First-principles data

Ag2HfSiO5 (P21/c) by r2SCAN+rVV10 => formation energy from the elements -2.34 eV per atom
NiCo2SnO6 (Pna2_1, orthorhombic) by r2SCAN+U+rVV10 => formation energy from the elements -1.32 eV per atom
Cu3InO6 (P-3m1) by DFT (r2SCAN) => formation energy from the elements -0.83 eV per atom
Cu2RuO5 (Cc, monoclinic) by DFT (r2SCAN) => formation energy from the elements -0.80 eV per atom
Bi3Sb5Te2Se7S3 (P2_1/m, monoclinic) by r2SCAN+rVV10 => formation energy from the elements -0.29 eV per atom
CoGaSb2 (P2_12_12_1, orthorhombic) by r2SCAN+rVV10 => formation energy from the elements -0.09 eV per atom
Mg3WO6 (P2_1/c, monoclinic) by r2SCANh => formation energy from the elements -2.71 eV per atom
LaBi3O6 (P-1, triclinic) by r2SCAN+rVV10 => formation energy from the elements -1.95 eV per atom
W2Fe3Ge (P6_3/mmc, hexagonal) by r2SCAN+rVV10 => formation energy from the elements -0.01 eV per atom
Ni2FeRuO6 (R3, rhombohedral) by r2SCAN+U => formation energy from the elements -1.34 eV per atom
HfZnP (P3m1, trigonal) by r2SCAN+rVV10 => formation energy from the elements -0.85 eV per atom
monoclinic SrC2 by DFT (r2SCAN) => formation energy from the elements -0.14 eV per atom; vs observed: SrC2 (tetragonal, I4/mmm): formation enthalpy = -84.5 kJ/mol (298 K)
SrTaCu2As3 (Pnma, orthorhombic) by DFT (r2SCAN) => formation energy from the elements -0.54 eV per atom
MnFeAs (P-62m, hexagonal) by DFT (r2SCAN) => formation energy from the elements -0.21 eV per atom
Fe2PdSb6 (P2_1/c, monoclinic) by DFT (r2SCAN) => formation energy from the elements -0.07 eV per atom
Zn2TiTe4 (Pnnm, orthorhombic) by r2SCAN+rVV10 => formation energy from the elements -0.56 eV per atom